Simulation summary

We ran r2SCAN meta-GGA on SiB20P20 in P1, No. 1 and found that its calculated VBM–CBM gap is 1.33 eV.

We ran HSE06 hybrid DFT on Al2SeO6 in P321, No. 150 and found that its calculated VBM–CBM gap is 4.89 eV.

When AlMo2B3O9 in P-3c1, No. 165 is calculated with HSE06 hybrid DFT, the calculated VBM–CBM gap is 3.63 eV.

We ran HSE06 hybrid DFT on boron sulfide in P1, No. 1 and found that its calculated VBM–CBM gap is 3.77 eV. Experimentally, B2S3 (phase not stated) has a band gap of 3.7 eV.

When Al4LaSi3 in P-1, No. 2 is calculated with r2SCAN meta-GGA, the calculated VBM–CBM gap is 0.00 eV.

We ran HSE06 hybrid DFT on CuFeO5As in C2/c, No. 15 and found that its calculated VBM–CBM gap is 3.38 eV.

When TaKS4 in P1, No. 1 is calculated with GW (G₀W₀@r2SCAN), the calculated VBM–CBM gap is 2.92 eV.

When PtNiGeO5 in P-1, No. 2 is calculated with r2SCAN+U, the calculated VBM–CBM gap is 0.26 eV.